## Ba2Nd2Cu2Ti2O11 (P4/mmm), (101) surface, ending in half a plane of Nd over CuO2
DFT (r2SCAN) results
surface energy: 1.2 J/m²

## Sr₂AlNbO₆ (No. 225), Va_O center
r²SCAN with HSE06 band edges results
emission width at 300 K (hole capture at charge +1): 0.67 eV

## Cu₀.₂₅₄Ir₀.₇₄₆ (No. 225), random substitutional alloy
DFT (r2SCAN) results
mixing energy: 83.4 meV/atom
interaction parameter: 0.440 eV per shared site
density: 19.36 g/cm³
volume above Vegard's law: 1.6 %

## alpha-Al₂O₃, Zr_Al–C_O pair
DFT (r2SCAN) results
transition level above valence band (+3/+2): 1.48 eV
transition level above valence band (+2/+1): 1.75 eV
transition level above valence band (+1/0): 1.99 eV
transition level above valence band (0/-1): 3.84 eV

## Mo₉Se₁₁ (001) surface (No. 63), top layer 3 Se, then 3 Mo
DFT (r2SCAN) results
tensile surface stress averaged over directions: 0.3 N/m

## RbZnBe₃F₉ (No. 188), Va_F center, site 12l at 0.08 0.42 0.12, in the growth that favours it most
r²SCAN with HSE06 band edges results
formation energy with Fermi level at valence band top (charge +1): -3.68 eV
formation energy with Fermi level at valence band top (charge 0): 2.64 eV
formation energy with Fermi level at valence band top (charge -1): 9.12 eV

## open-framework Si (Si24) (Cmcm), (011) surface, ending in Si over Si and Si, from the bulk band edges
DFT (r2SCAN) results
electron affinity: 4.1 eV
measured: Si (Fd-3m): electron affinity = 4.15 eV

## C₃H₆N₇NaO₂ (10-1) surface (No. 15), top layer half a plane of Na, then N, from the bulk band edges
r²SCAN+rVV10 results
electron affinity: 2.0 eV

## Rb2RuO4 (Pnma), (010) surface, ending in O over Rb2RuO2
DFT (r2SCAN) results
outer atoms move out from slab middle (O): -0.16 Å

## PbF4 (I4/mmm), (001) surface, ending in F over PbF2, from the bulk band edges
r²SCAN+rVV10 results
electron affinity: 8.6 eV

## α-TiNI (Pmmn), Nb on Ti's site
hybrid DFT (HSE06) results
transition level above valence band (+1/0): 0.55 eV
transition level below conduction band (+1/0): 0.00 eV

## TaMoO₄ (111) surface (No. 65), top layer 2 O, then TaMo, from the bulk band edges
hybrid DFT (HSE06) results
ionization potential: 5.2 eV

## ordered In₀.₅Al₀.₅As (No. 160), Va_As center, site 3a at 0 0 0.62
r²SCAN+rVV10 with HSE06 band edges results
unpaired electrons (charge +1): 0.00
unpaired electrons (charge 0): 1
unpaired electrons (charge -1): 0.00

## Cs₂NaCoF₆ (11-1) surface (No. 12), top layer Cs, then F
r²SCAN+U results
surface energy: 0.3 J/m²

## Cu2MnSiS4 (Pmn21), (120) surface, ending in CuS over MnS and S, from the bulk band edges
hybrid DFT (HSE06) results
electron affinity: 2.9 eV

## Cu₃PSe₃S (010) surface (No. 8), top layer half a plane of CuSe, then CuPSeS, from the bulk band edges
hybrid DFT (HSE06) results
ionization potential: 5.9 eV